Computed values

C3InZr4 (space group P6_3/mmc, hexagonal) was studied in DFT (r2SCAN), where its net moment equals 0.0 μB per atom.

Within DFT (r2SCAN), B3O6Sb (space group C2, monoclinic) is found to have a net moment of 0.0 μB per atom.

HgTe4Zn3 (space group I-42m, tetragonal) was studied in DFT (r2SCAN), where its net moment equals 0.0 μB per atom.

Within HSE06+D3, GeSeSn4Te4 (space group R3m, rhombohedral) is found to have a net moment of 0.0 μB per atom.